formula; space group; functional; result
Yb2Co3O8; C2; r2SCAN+U shifted to the HSE06 gap; "calculated onset above band gap 0.04 eV; onset of direct absorption at 10 per μm 2.67 eV; direct absorption at 589 nm 0.00 per μm; efficiency of an ideal solar cell 0.5 μm thick by direct absorption 11.8 %"
Li5BiS4; Immm, no. 71; r²SCAN; "electrons per atom (filled shells, Bi 6s) 1.9; band centre from the valence band top (filled shells, Bi 6s) -9.84 eV; electrons per atom (filled shells, Bi 6p) 2.2; electrons per atom (filled shells, S 3p) 5.1; band centre from the valence band top (filled shells, S 3p) -2.22 eV"
Ti4Ta2C3S3; C2/c, no. 15; r²SCAN; formation energy -1.3 eV per atom
Zr5NbRu4; P4/mmm, no. 123; r²SCAN; "plasma frequency 4.27 eV; rms Fermi velocity 5.21 ×10⁵ m/s; resistivity times mean free path 14.7 ×10⁻¹⁶ Ω m²; lowest plasma frequency 3.12 eV; highest plasma frequency 4.74 eV; resistivity times mean free path along best axis 11.8 ×10⁻¹⁶ Ω m²"
Ti2Nb4Al3C3; C2/c; r²SCAN; resistivity times mean free path along worst axis 34.7 ×10⁻¹⁶ Ω m²
Sr2Pd6AlP; R-3m, no. 166; r²SCAN; "nearest neighbours (Pd–P) 2.32 Å; nearest neighbours (Pd–Al) 2.48 Å; nearest neighbours (Sr–Pd) 3.28 Å"
LaZn2Ge; P4/mmm, no. 123; r²SCAN; "absorption of a small sphere in water (400 to 700 nm) 18 μm²/μm³; absorption of a small sphere in water (700 to 1350 nm) 3.3 μm²/μm³"
C2H8AgN2O4Re; P-1, no. 2; r2SCAN+rVV10 shifted to the HSE06 gap; "onset of direct absorption at 1 per μm 4.01 eV; calculated onset above band gap 0.13 eV; onset of direct absorption at 10 per μm 5.40 eV; direct absorption at 589 nm 0.00 per μm; efficiency of an ideal solar cell 0.5 μm thick by direct absorption 0.0 %"
Na2LiAsS4; I-42m; r²SCAN; electron effective mass 0.68 electron masses
CrNi9Al2; P4/mmm; r²SCAN; "plasma frequency 2.67 eV; rms Fermi velocity 2.00 ×10⁵ m/s; resistivity times mean free path 18.0 ×10⁻¹⁶ Ω m²; lowest plasma frequency 2.07 eV; highest plasma frequency 2.93 eV; resistivity times mean free path along best axis 14.6 ×10⁻¹⁶ Ω m²"
LiLa4AuO8; Cmmm; r2SCAN shifted to the HSE06 gap; "refractive index at long wavelengths 2.08; electronic permittivity 4.33; refractive index at 589 nm 2.13; birefringence at long wavelengths 0.139; birefringence at 589 nm 0.158; Abbe number 31"
Co3Ir; P63/mmc, no. 194; r²SCAN; states at the Fermi level 0.76 per eV per atom